First-principles data

compound  space group  system  functional  lowest q = 0 optical phonon frequency ν$_{opt}$ (minus sign if imaginary) [1/cm]
Ti3C2N  P-3m1  +1.6% uniaxial strain along [1-100]  GFN1-xTB (tight binding)  140.9